Computed values

Compound; Symmetry; System; Functional; Result
ordered Hf₀.₃₇₅Ti₀.₆₂₅Si; Pm, monoclinic; (001)-plane biaxial strain: +1.5%; PET-MAD-S 1.6 (machine-learned potential); "strain energy 6.446 meV atom⁻¹; ⟨σ∥⟩ (tension positive) 4.295 GPa"
ordered ReSe₀.₇₅Te₁.₂₅; Pm, monoclinic; -; PBE; density of states within about 0.4 eV of the Fermi energy 0.318 states/eV per atom